Calculated properties

Within r2SCAN+rVV10//rev-vdW-DF2, MoBr4 adsorbed on Mo/N-terminated β-Mo2N(001) (remark: the same calculation in rev-vdW-DF2 missed its lab check on binding energies; may include the slab's own magnetism) is found to have a G_ads (harmonic), 10 Pa, 200 °C of -5.17 eV, a G_ads (harmonic), 10 Pa, 300 °C of -4.87 eV and a G_ads (harmonic), 10 Pa, 400 °C of -4.57 eV. Within optB88-vdW//rev-vdW-DF2, adsorbed Al(CH₃)ClI on the Al-terminated γ-TiAl(110) surface (remark: the same calculation in rev-vdW-DF2 missed its lab check on binding energies; some starts fell apart, so it may be short-lived) is found to have a G_ads (harmonic), 10 Pa, 200 °C of -0.45 eV, a G_ads (harmonic), 10 Pa, 300 °C of -0.17 eV and a G_ads (harmonic), 10 Pa, 400 °C of 0.10 eV. Within rev-vdW-DF2, C2H2 adsorbed on Sc/Si-terminated ScSi(010) (axes c < a < b) (remark: this method missed its lab check on binding energies; the program warned about an electronic state) is found to have a G_ads (harmonic), 10 Pa, 200 °C of -0.85 eV, a G_ads (harmonic), 10 Pa, 300 °C of -0.59 eV and a G_ads (harmonic), 10 Pa, 400 °C of -0.33 eV. Within optB88-vdW//rev-vdW-DF2, Al(N(CH₃)₂)2(acac)/Al₃Sc(111) (Al/Sc-terminated) (acac: acetylacetonate) (remark: the same calculation in rev-vdW-DF2 missed its lab check on binding energies) is found to have a G_ads (harmonic), 10 Pa, 200 °C of -0.55 eV, a G_ads (harmonic), 10 Pa, 300 °C of -0.21 eV and a G_ads (harmonic), 10 Pa, 400 °C of 0.12 eV. adsorbed CH₂CCHCCH on Al/Co-terminated CoAl(110) was studied in rev-vdW-DF2 (remark: this method missed its lab check on binding energies), where its G_ads (harmonic), 10 Pa, 200 °C equals -2.89 eV, its G_ads (harmonic), 10 Pa, 300 °C equals -2.58 eV and its G_ads (harmonic), 10 Pa, 400 °C equals -2.26 eV. Al(CH₃)F₂/Rh(111) was studied in rev-vdW-DF2 (remark: this method missed its lab check on binding energies; some starts fell apart, so it may be short-lived), where its G_ads (harmonic), 10 Pa, 200 °C equals 0.07 eV, its G_ads (harmonic), 10 Pa, 300 °C equals 0.33 eV and its G_ads (harmonic), 10 Pa, 400 °C equals 0.57 eV. BH₂N(CH₃)₂/Mo(111) was studied in optB88-vdW//rev-vdW-DF2 (remark: the same calculation in rev-vdW-DF2 missed its lab check on binding energies), where its G_ads (harmonic), 10 Pa, 200 °C equals -0.51 eV, its G_ads (harmonic), 10 Pa, 300 °C equals -0.24 eV and its G_ads (harmonic), 10 Pa, 400 °C equals 0.03 eV. Within r2SCAN+rVV10//rev-vdW-DF2, CH₄/MoSi₂(101̄1) (hexagonal phase, Si termination) (remark: the same calculation in rev-vdW-DF2 missed its lab check on binding energies) is found to have a G_ads (harmonic), 10 Pa, 200 °C of 0.65 eV, a G_ads (harmonic), 10 Pa, 300 °C of 0.80 eV and a G_ads (harmonic), 10 Pa, 400 °C of 0.95 eV.